DFT results

* Cu solute at the fcc Rh Σ3 (112)[11̄0] STGB, 1.41 at/nm² of solute: r2SCAN meta-GGA (remark: this method missed its lab check) solute segregation energy from its most stable site in bulk Rh to the most favourable segregation site (negative for exothermic segregation) -0.15 eV